Computed values

hybrid DFT (HSE06) predicts that Hg1 Mg3 Mn2 Se6 [P3m1, trigonal] (remark: not the ground state) has a volume of 26.9 Å³ per atom.
hybrid DFT (HSE06) gives Cu2 Ge1 O4 [C2/c, monoclinic] a volume of 10.9 Å³ per atom.